rhombohedral Sr₃V₂O₈ in R3̄m, titanium at the strontium position (10-fold site), 1 in 6 / PBEsol / cell spin magnetic moment: 2 Bohr magnetons / highest spin moment of any atom: 0.868 Bohr magnetons
orthorhombic H₂MoO₃Cl₂ in Pmn2₁, tantalum at the molybdenum position, 1 in 4 / LDA / cell spin magnetic moment: 1 Bohr magnetons / highest spin moment of any atom: 0.574 Bohr magnetons
Ba4AsSe2Cl in P2/m, Si substituting for As, 1 in 4 / PBEsol (remark: doubtful: the moment doesn't fit the electron count, so bands are partly filled on this k-mesh) / cell spin magnetic moment: 0.778 Bohr magnetons / highest spin moment of any atom: 0.415 Bohr magnetons
triclinic TaNb₃O₁₀ in P1, neutral missing niobium atom (site 2 of 3), 28-atom cell / v2-sregTM / cell spin magnetic moment: 1.017 Bohr magnetons / highest spin moment of any atom: 0.467 Bohr magnetons
monoclinic NaZnSO₄F in C2/c, nitrogen at the oxygen position (site 2 of 2), 1 in 16 / r²SCAN+D3(BJ) / cell spin magnetic moment: 1 Bohr magnetons / highest spin moment of any atom: 0.529 Bohr magnetons
monoclinic MgZn₃S₄ in Cm, gallium at the zinc position (site 1 of 3), 1 in 12 / PBEsol (remark: doubtful: the moment doesn't fit the electron count, so bands are partly filled on this k-mesh) / cell spin magnetic moment: 0.627 Bohr magnetons / highest spin moment of any atom: 0.149 Bohr magnetons
PuCl3 in P63/m, La substituting for Pu, 1 in 6 / r2SCAN / cell spin magnetic moment: 25 Bohr magnetons / highest spin moment of any atom: 4.997 Bohr magnetons
tetragonal Sr₂Mn₂OSe₂F₂ in I4/mmm, bismuth at the selenium position, 1 in 8 / B1WC (remark: doubtful) / cell spin magnetic moment: 0.001 Bohr magnetons / highest spin moment of any atom: 4.385 Bohr magnetons
rhombohedral Rb₃WO₃F₃ in R3, hydrogen at the oxygen position, 1 in 9 / PBEsol / cell spin magnetic moment: 1 Bohr magnetons
majindeite (Mg₂Mo₃O₈), manganese at the molybdenum position, 1 in 6 / PBEsol+SOC (remark: doubtful: a label or description may not fit the structure that was computed) / cell spin magnetic moment: 1.001 Bohr magnetons / highest spin moment of any atom: 1.579 Bohr magnetons / largest magnitude of the atomic orbital moment μ_L: 0.008 Bohr magnetons
tetragonal CrN in I4/mmm, manganese at the chromium position, 1 in 16 / vdW-DF-cx (remark: doubtful: the moment doesn't fit the electron count, so bands are partly filled on this k-mesh) / cell spin magnetic moment: 0.648 Bohr magnetons / highest spin moment of any atom: 2.838 Bohr magnetons
tetragonal Al₄PAsSb₂ in I4̄, neutral missing antimony atom (site 2 of 2), 40-atom cell / r²SCAN+D3(BJ) / cell spin magnetic moment: 1 Bohr magnetons / highest spin moment of any atom: 0.067 Bohr magnetons
rhombohedral Ge₂Bi₂STe₄ in R3m, neutral missing germanium atom (next to 3 Te), 36-atom cell / mBEEF (remark: doubtful) / cell spin magnetic moment: 0.219 Bohr magnetons / highest spin moment of any atom: 0.045 Bohr magnetons
InGa3Al3P7 in R3m, neutral Ga vacancy (site 2 of 3), 42-atom cell / r2SCAN (remark: doubtful) / cell spin magnetic moment: 1 Bohr magnetons
RaGa2Br6, neutral Ra vacancy in a sheet, 36-atom cell / PBEsol / cell spin magnetic moment: 2 Bohr magnetons / highest spin moment of any atom: 0.067 Bohr magnetons
half-Heusler GdNiBi, neutral oxygen at an interstitial site, 24-atom cell / PBEsol / cell spin magnetic moment: 56 Bohr magnetons / highest spin moment of any atom: 6.967 Bohr magnetons